* LiVPtHg (F-43m), in the LiVPtZn lattice: optB88-vdW VRH Poisson's ratio 0.423